First-principles data

## C-type Y2O3, nitrogen–nitrogen defect pair (N_O–N_O), charge +2, spin 1, about C2 symmetry, nucleus: N with 1 N at 1.27 Å and 3 Y at 2.36 to 2.58 Å, part of the defect and with the most spin, mean of 2 alike
DFT-HSE06 results
p-orbital spin population in the atom's PAW sphere: 0.522 electrons

## reaction chd* → cyclo[CH2CHCHCHCHCH]* + H* on Ru(0001) precovered with 1.3 PhEt per nm², 1.59 nm² cell, PhEt: ethylbenzene, chd: 1,3-cyclohexadiene
rev-vdW-DF2 results
remark: this method missed its lab check on clean surfaces' barriers; the clean surface's cell may differ in width; the top lies below the separated reactants or products
change in apparent activation energy relative to the clean surface, both measured from the gas phase: 0.42 eV

## fluorinated (-111) surface of monoclinic HfO2 with 18.3 F atoms per nm², ligand transfer F* + SiFCl3 → Cl* + SiF2Cl2, which hands Cl to a top Hf atom (originally bonded to 5 F and 3 O), 1.31 nm² cell
HSE06-D3(BJ)//r2SCAN+rVV10 results
remark: not checked against measurements; other bonds change too; the product has a lower form; the starting site has a lower form; the surface is metastable, as it has a lower form
overall reaction energy, separated reactants to separated products: 0.64 eV
product desorption energy: 0.85 eV

## Nb2N [P-31m], O trapped at a vacancy of Nb, O next to 5 Nb and 2 N
r2SCAN+rVV10 on rescaled r2SCAN geometries results
remark: not checked against measurements
ZPE-uncorrected E_bind(O_i–vacancy) with attraction taken as positive: 1.17 eV
trapping energy of interstitial oxygen at the vacancy (positive if trapping is favourable, including r2SCAN zero-point energy): 1.17 eV